| Crystal | Case | Method | Remark | Result |
|---|---|---|---|---|
| N_O+F near the a-SiO2/a-InGaZnO4 interface (model 2) | distance from interface 1 into the amorphous InGaZnO4: 6.4 Å | HISS | one site in one model; includes a wider rearrangement of the stack; not checked against measurements | energy required to remove the F atom to a free neutral atom at fixed defect charge +2 2.63 eV; energy required to remove the F atom to a free neutral atom at fixed defect charge 0 2.94 eV |
| missing O atom with F added, near the boundary of amorphous Al2O3 on amorphous InGaZnO4 | distance from interface 1 into the amorphous InGaZnO4: 6.4 Å | HISS | one site in one model; the defect moves or rebonds away from this site; a lower structure may be missing; not checked against measurements | binding energy of F relative to a free F atom (positive if bound), Fermi level at the VBM of amorphous InGaZnO4 1.20 eV; dissociation energy for release of a free F atom, E_F at midgap of a-InGaZnO4 2.97 eV |